Computed values

| compound | space group | system | measured | theory | remark | result |
|---|---|---|---|---|---|---|
| TcFe14Co | Cmmm | - | - | r²SCAN | - | site magnetic moment (max.) 2.84 μ_B; saturation magnetisation μ_0M_s 2.34 T; magnitude of the spin polarization at the Fermi level 13 %; magnetic energy difference ΔE = E_other − E_FM (lowest-energy other order) 92 meV per magnetic atom |
| monoclinic Cu2CoO5 | C2/c | species: O2, start: crystal | - | r²SCAN | the crystal is unstable | O2 release energy -1.56 eV per molecule |
| C15 TiCr2 | - | - | TiCr2 (C14, P63/mmc): bulk modulus 159 GPa | r²SCAN | - | bulk modulus 212 GPa |
| triclinic AgZn3GaSe5 | P1 | - | - | G0W0@r²SCAN | - | calculated QP gap at the G0W0 level 2.23 eV |